Computed values

Calculations on a surface Ru atom (bonded to H, 6 Al and 4 Ru, and to C and Pt of the adsorbate; 0.2 Å above the adsorbate-free surface's top heavy atom) beside intact adsorbed Pt(MeCp)Me3 on bare RuAl (110) substrate (surface coverage 1.00 nm⁻²) with RPBE ΔSCF on r2SCAN+rVV10 geometries (remark: its lab check passed, but had no case like this; partly dissociated, with a bond stretched by over 18%; at best metastable, as a reacted form is lower) yield a Ru 3d5/2 BE shift from the substrate signal of 0.42 eV.